First-principles data

* ZrIn2SiTe (P4/nmm, #129): r²SCAN+rVV10 ρ 6.81 g/cm^3, crystal binding energy relative to isolated atoms 4.24 eV per atom, N(E_F) 0.278 per eV per atom
* PrNdF6 (Pmc21): DFT (r2SCAN) ρ 6.09 g/cm^3, E_compound − E_competing phases 4 meV per atom
* TiPt2 (Immm): DFT (r2SCAN) ρ 15.90 g/cm^3, E_compound − E_competing phases 43 meV per atom, crystal binding energy relative to isolated atoms 6.29 eV per atom, N(E_F) 0.57 per eV per atom
* LaCo (R-3m): DFT (r2SCAN) ρ 6.38 g/cm^3, crystal binding energy relative to isolated atoms 4.35 eV per atom, N(E_F) 0.698 per eV per atom
* Ag15Cd4O20 (R3, #146): DFT (r2SCAN) ρ 7.58 g/cm^3, E_compound − E_competing phases 22 meV per atom, crystal binding energy relative to isolated atoms 3.03 eV per atom, N(E_F) 0.37 per eV per atom
* 9R-SiC: DFT (r2SCAN) ρ 3.22 g/cm^3, E_compound − E_competing phases -298 meV per atom, crystal binding energy relative to isolated atoms 6.44 eV per atom; vs lab value: SiC (phase not stated): density = 3.21 g/cm³ (300 K), cohesive energy = 1180 kJ/mol
* LuCoP (Pnma, #62): DFT (r2SCAN) ρ 9.85 g/cm^3, E_compound − E_competing phases 139 meV per atom, crystal binding energy relative to isolated atoms 5.20 eV per atom, N(E_F) 0.18 per eV per atom
* Sn2GeS6 (P-31m): r²SCAN+rVV10 ρ 4.19 g/cm^3, E_compound − E_competing phases 53 meV per atom, crystal binding energy relative to isolated atoms 3.70 eV per atom